{"compound": "monoclinic Rb₃Tl₂I₅", "space_group": "No. 12", "system": "Tl vacancy defect (v_Tl), in the growth that favours it most", "method": "r²SCAN+rVV10 with HSE06 band edges", "remark": "further charges may be stable", "formation energy ΔE_f with the Fermi level at the center of the bandgap [eV]": 0.47}
{"compound": "trigonal MgCdTe₂", "space_group": "No. 156", "system": "Cd antisite on the Te site (Cd_Te), site 1a at 0 0 0.63, in the growth that favours it most", "method": "r²SCAN+rVV10 with HSE06 band edges", "formation energy ΔE_f with the Fermi level at the center of the bandgap [eV]": 2.23}
{"compound": "orthorhombic YAgSe₂", "space_group": "No. 19", "system": "As dopant on a Se site (As_Se), site 4a at 0.23 0.59 0.73, in the growth that favours it most", "method": "r²SCAN with HSE06 band edges", "formation energy ΔE_f with the Fermi level at the center of the bandgap [eV]": 1.19}
{"compound": "tetragonal Cu₄CdZnSn₂S₈", "space_group": "No. 111", "system": "Cu vacancy defect (v_Cu), in the growth that favours it most", "method": "r²SCAN with HSE06 band edges", "formation energy ΔE_f with the Fermi level at the center of the bandgap [eV]": 0.58}